r²SCAN+rVV10 run on (1 1 0)-oriented monoclinic Ta2SnO6 surface (#12), thickness t = 3.5 Å (remark: doubtful: the cell's symmetry or starting geometry may have kept it from a lower structure) finished: VBM depth below vacuum = 6.68 eV
PBEsol run on cubic V3W5 (#229), Zr_W (next to 8 W), on 1 of 20 sublattice sites finished: ΔE_sub = 1.37 eV
r²SCAN+D3(BJ) run on Bi2TeSe3Cl8 (P1) finished: ΔHf = -0.79 eV per atom
PBEsol run on rhombohedral RbKSrCr2O8 (#160) (remark: doubtful: the cell and its end members may not have kept one structure) finished: ΔH_mix relative to K2SrCr2O8 (R-3m) and Rb2SrCr2O8 (R-3m) = 2.455 meV atom⁻¹
LDA run on NaTaN2 (I-42d), (110) surface, 7.5 Å film (remark: doubtful: it includes the strain energy of another functional's geometry) finished: γ_surf = 2.07 J m⁻²
LDA+U+SOC run on α-UO3 (#164), N_O (2-fold site), on 1 of 27 sublattice sites finished: net spin magnetisation per cell = 0.974 Bohr magnetons, highest spin magnetic moment among all atomic sites = 0.423 Bohr magnetons, maximum absolute site-resolved orbital moment m_orb = 0.130 Bohr magnetons
r2SCAN run on (0 1 0)-oriented monoclinic Tl2Cu2HfS4 surface (#12), thickness t = 5.6 Å finished: γ_surf = 0.52 J m⁻²
HSE06 run on monoclinic ordered Cd0.8Hg0.2Se0.2Te0.8 (#8), V_Cd^× (next to 1 Se and 3 Te), 30-atom supercell, referenced to the pure elements (remark: doubtful: it includes the strain energy of another functional's geometry) finished: formation energy E_f = 3.50 eV
SevenNet-l3i5 (machine-learned potential) run on (1 0 0)-oriented GdAlO3 perovskite surface, thickness t = 8.0 Å finished: γ_surf = 1.33 J m⁻²
HSE06 run on YIrGe (Pnma), (010) surface, 4.3 Å film finished: E_vac − EF = 3.14 eV
HSE06 run on (1 0 0)-oriented tetragonal BeZn3Se4 surface (#121), thickness t = 8.3 Å finished: VBM depth below vacuum = 6.51 eV
HISS run on (11-20)-oriented rhombohedral Cs3K2AuAs2 surface (#166), thickness t = 6.0 Å finished: VBM depth below vacuum = 1.33 eV
HSE06 run on cubic CuGa4AlO8 (#216), Al_Ga^×, 28 atoms per supercell finished: density of electronic states g(E) within roughly 0.4 eV on either side of the Fermi level = 0.020 states/eV per atom
LDA run on Heusler TiCo2Sn (Fm-3m), (110) surface, 4.2 Å film (remark: doubtful: it includes the strain energy of another functional's geometry) finished: γ_surf = 1.94 J m⁻²
AM05 run on Cr3Si-type V3Pt, Cu_Pt, on 1 of 8 sublattice sites (remark: doubtful: it includes the strain energy of another functional's geometry) finished: ΔE_sub = 1.92 eV
r2SCAN run on tetragonal Sc4BiSb2 (#122), V_Sb^×, 28-atom supercell, referenced to the pure elements finished: formation energy E_f = 3.86 eV
TASK run on (1 0 0)-oriented orthorhombic Ag2SnSTe2 surface (#36), thickness t = 6.6 Å finished: conduction band minimum below the vacuum level = 3.87 eV
MACE-MPA-0 (machine-learned potential) run on SrRuIr2Ga4 (R-3m), Au substituting for Ru, 1 in 4 finished: ΔE_sub = 0.65 eV
MS-B86bl run on hexagonal Zr5Al4 (#193) finished: density of electronic states g(E) within roughly 0.4 eV on either side of the Fermi level = 0.838 states/eV per atom
PBEsol run on (1 1 0)-oriented tetragonal Zr2Al3 surface (#83), thickness t = 4.7 Å finished: density of electronic states g(E) within roughly 0.2 eV on either side of the Fermi level = 1.038 states/eV per atom
r2SCAN run on MnRuIrGe (F-43m), (110) surface, 8.5 Å film finished: density of electronic states g(E) within roughly 0.2 eV on either side of the Fermi level = 0.637 states/eV per atom, DOS spin polarization near EF = 35.10 %, highest spin magnetic moment among all atomic sites = 4.089 Bohr magnetons
SevenNet-l3i5 (machine-learned potential) run on rhombohedral MgMnIn4S8 (#160), Sb_S (next to 3 In and 1 Mg), on 1 of 16 sublattice sites (remark: not the ground state) finished: ΔE_sub = 2.16 eV
r²SCAN+D3(BJ) run on palmierite-type Ba3Nb2O8, Ca_Ba (6-fold site), on 1 of 12 sublattice sites finished: ΔE_sub = 0.53 eV
PBEsol run on monoclinic MoAl5 (#15) finished: density of electronic states g(E) within roughly 0.4 eV on either side of the Fermi level = 0.262 states/eV per atom
r2SCAN run on rock-salt HfN (Fm-3m), Ni substituting for Hf, 1 in 16 finished: unit cell dimension a = 4.512 angstrom, average distance from the dopant site to its 6 nearest neighbors = 2.283 angstrom, change in cell volume per atom = 0.044 %
mBEEF run on monoclinic BeHg3Te3S (#6) finished: ΔH_mix relative to BeHg3Te4 (Amm2) and BeHg3S4 (Amm2) = 21.96 meV atom⁻¹
HSEsol run on TeSe2, Bi substituting for Te in a sheet, 1 in 12 (remark: doubtful: the cells may differ in a second way, such as a distortion that only some of them made, so their differences needn't come from the stated change) finished: conduction band minimum below the vacuum level = 4.26 eV
r2SCAN run on monoclinic ordered InP0.625Sb0.375 (#6), As_Sb (site 1 of 3), on 1 of 6 sublattice sites finished: ΔE_sub = -0.56 eV
r2SCAN run on Y2BiSbO8 (Cmmm) finished: ΔHf = -2.34 eV per atom
vdW-DF2 run on cubic Cs2CaMnF6 (#225), Cl_F, on 1 of 18 sublattice sites finished: net spin magnetisation per cell = 15 Bohr magnetons, highest spin magnetic moment among all atomic sites = 4.557 Bohr magnetons
BLYP run on (0 1 0)-oriented monoclinic Ca2Pd2Bi surface (#15), thickness t = 11.3 Å finished: density of electronic states g(E) within roughly 0.2 eV on either side of the Fermi level = 0.438 states/eV per atom
BEEF-vdW run on tetragonal TiNi2Si2 (#139), Ti_Si^×, 25-atom supercell, referenced to the pure elements (remark: doubtful: it includes the strain energy of another functional's geometry) finished: formation energy E_f = 2.35 eV